Computed values

Calculations on CH<sub>3</sub>C(O)OOH + GeH(GeH<sub>3</sub>)(SiH<sub>3</sub>)<sub>2</sub> → CH<sub>3</sub>COOH + Ge(OH)(GeH<sub>3</sub>)(SiH<sub>3</sub>)<sub>2</sub> (in water) (undissociated molecules at 1 mol/L in pure water, no explicit solvent) with DLPNO-CCSD(T)/CBS//B3LYP-D4 plus ωB97M-V/SMD solvation (remark: checked against only a few measurements) yield a Gibbs energy of reaction at 25 °C of -353.4 kJ/mol.